BLYP run on cubic intermetallic MgMnRh2 (space group Fm-3m) (remark: not the ground state) finished: magnetic moment = 0.99 Bohr magnetons per atom
PBEsol run on Fe2Te3O12 (space group P21/c) (remark: not the ground state) finished: magnetic moment = 0.59 Bohr magnetons per atom
r²SCAN-L run on hexagonal intermetallic NbCo2 (space group P6_3/mmc), biaxially strained by +1.6% in the (0001) plane finished: magnetic moment = 0.51 Bohr magnetons per atom
r2SCAN run on tetragonal intermetallic Sc3CoPt2 (space group P4/mmm), at 8 gigapascals (remark: doubtful) finished: magnetic moment = 0.15 Bohr magnetons per atom